DFT results

* AlLa₂Si (Amm2, no. 38), (010) biaxial strain, ε = -3%: r²SCAN density of states within about 0.2 eV of the Fermi level 0.654 states/eV per atom, energy relative to the unstrained cell 16.54 meV/atom, mean in-plane stress, positive in tension -3.313 GPa
* InVHf₂ (P4/mmm, no. 123): HSE06 density of states within about 0.2 eV of the Fermi level 0.568 states/eV per atom, mean Fermi velocity 5.249 10⁵ m/s